{"formula": "Bi₃Te₄", "sg": "R3̄m", "xc": "optB86b-vdW", "interlayer sliding barrier [meV Å⁻²]": 7.60, "sliding barrier ΔE_slide (larger value if there are two inequivalent gaps) [meV Å⁻²]": 7.60}
{"formula": "MgBe₂As₂", "sg": "P3̄m1", "xc": "r2SCAN", "computed energy gap [eV]": 0.86}
{"formula": "Ta₃Al₂N", "sg": "P4₁32", "xc": "r2SCAN", "mass per unit volume [g/cm³]": 11.81, "decomposition energy ΔE_d (compound minus competing phases) [meV per atom]": 2, "cohesive energy of the solid [eV atom⁻¹]": 6.70, "Fermi-level density of states [per eV per atom]": 0.26}
{"formula": "Sc2Cu3Si", "sg": "P63/mmc", "xc": "r2SCAN", "magnetization M [μB/atom]": 0.00}
{"formula": "ThMgPb", "sg": "I4/mmm", "xc": "r2SCAN", "heat of formation [eV atom⁻¹]": -0.39}
{"formula": "LaScTe₃", "sg": "Pnma", "xc": "HSE06", "heat of formation [eV atom⁻¹]": -1.63}
{"formula": "Ti₂Ni₂In(112) surface", "sg": "P4₂/mnm", "case": "spin-paired calculation", "xc": "r2SCAN", "surface energy [J/m^2]": 1.94}
{"formula": "Ba₂SrB₁₈", "sg": "P4/mmm", "xc": "r2SCAN", "shear modulus μ [GPa]": 132, "E-modulus [GPa]": 307}
{"formula": "perovskite CaMoO₃", "xc": "HSE06", "computed energy gap [eV]": 1.20}
{"formula": "hcp Y", "sg": "P63/mmc", "case": "(0001) surface", "xc": "r²SCAN+rVV10", "vacuum work function [eV]": 3.40, "measured": "Y (hcp, P63/mmc): work function 3.1 eV (polycrystal)"}
{"formula": "Y₂₄Al₇MoO₄₈", "sg": "P1", "xc": "HSE06", "computed energy gap [eV]": 2.30}
{"formula": "Y₃Al₄", "sg": "Immm", "xc": "r2SCAN", "remark": "the magnetic order is undecided", "maximum local moment m_max [Bohr magnetons]": 0.19, "magnetisation μ_0M [T]": 0.07, "magnitude of the spin polarization at the Fermi level [%]": 22, "energetic preference for ferromagnetism over the lowest-lying alternative ordering [meV per magnetic atom]": 0.0}
{"formula": "8H-SiC(112̄0) surface", "sg": "P6₃mc", "xc": "r2SCAN", "electron affinity χ from a semilocal functional [eV]": 4.01, "ionisation potential from a semi-local functional [eV]": 6.15, "measured": "SiC (4H, P63mc): electron affinity 3.2 eV; SiC (phase not stated): ionisation energy 6.5 eV (approximate value)"}
{"formula": "Zr₆Ni₂N(001) surface", "sg": "C2/m", "case": "spin-paired calculation", "xc": "PBEsol", "surface energy [J/m^2]": 1.93}
{"formula": "Y₂Bi₂O", "sg": "C2/m", "xc": "r²SCAN+rVV10", "remark": "another defect is cheaper", "minimum anti-site pair energy [eV]": 3.35}
{"formula": "In₅As₃Se₃", "sg": "Cm", "xc": "HSEsol", "computed energy gap [eV]": 0.96}
{"formula": "Zn2Ni11O13", "sg": "Immm", "xc": "r²SCAN+U", "magnetization M [μB/atom]": 0.00}
{"formula": "PuRu₂Si₂", "sg": "I4/mmm", "xc": "r2SCAN", "maximum local moment m_max [Bohr magnetons]": 4.84, "magnetisation μ_0M [T]": 0.00, "magnitude of the spin polarization at the Fermi level [%]": 0.00, "energetic preference for ferromagnetism over the lowest-lying alternative ordering [meV per magnetic atom]": -5}
{"formula": "Ba2CuO3", "sg": "Immm", "xc": "r²SCAN+U", "cell volume per atom [A^3/atom]": 17.1}
{"formula": "La3BiO6", "sg": "R-3", "case": "interstitial Au", "xc": "r²SCAN, against HSE06's band edges", "depth of the donor charge transition level from the CBM [eV]": 2.02, "deepest defect level measured from the nearest band edge [eV]": 1.86, "acceptor CTL w.r.t. VBM [eV]": 1.86}
{"formula": "Ba₃SbBO₃", "sg": "P6₃/mmc", "xc": "r2SCAN", "cell volume per atom [A^3/atom]": 24.8}
{"formula": "Ti₅Rh₆Al(121) surface", "sg": "Immm", "xc": "r2SCAN", "surface energy [J/m^2]": 2.13}
{"formula": "La₃BeScS₇", "sg": "P6₃", "xc": "r2SCAN", "mass per unit volume [g/cm³]": 4.16, "decomposition energy ΔE_d (compound minus competing phases) [meV per atom]": 59, "cohesive energy of the solid [eV atom⁻¹]": 5.55}
{"formula": "WMoO4", "sg": "Cmmm", "xc": "r²SCAN+U", "mass per unit volume [g/cm³]": 8.07}
{"formula": "V₅Si₂B", "sg": "I4/mcm", "xc": "r2SCAN", "cell volume per atom [A^3/atom]": 11.9}
{"formula": "HfPtZn(001) surface", "sg": "Cmcm", "xc": "r2SCAN", "surface energy [J/m^2]": 1.73}
{"formula": "Na₄Al₃Si₃O₁₂(OH)", "sg": "R3c", "case": "(112̄0)-oriented surface", "xc": "r²SCAN+rVV10", "remark": "a learned potential puts a cut that couldn't be used 0.17 J/m² lower", "electron affinity χ from a semilocal functional [eV]": 2.58, "ionisation potential from a semi-local functional [eV]": 7.29}
{"formula": "ScMg5Ga2", "sg": "Immm", "xc": "r²SCAN+rVV10", "cell volume per atom [A^3/atom]": 21.0}
{"formula": "Li₂BaSnTe₄", "sg": "I4̄2m", "xc": "an optimally tuned hybrid with spin-orbit coupling", "computed energy gap [eV]": 1.55}
{"formula": "Ca₁₂AgV₇O₃₂", "sg": "P1", "xc": "r2SCAN", "shear modulus μ [GPa]": 35, "E-modulus [GPa]": 92}
{"formula": "Mo2C", "sg": "Pbcn", "case": "interstitial O", "xc": "r2SCAN", "binding energy of an extra oxygen atom to the host lattice [eV]": 0.50, "V(host + one O atom) − V(host) [Å3]": 4.8, "change in total magnetization of the cell upon insertion of one O atom [Bohr magnetons]": 0.00}
{"formula": "KCuO(110) surface", "sg": "I4/mmm", "xc": "the study of adsorption in HSE06 (starting from r²SCAN's structures)", "CO adsorption energy (HSE06) [eV]": -1.14}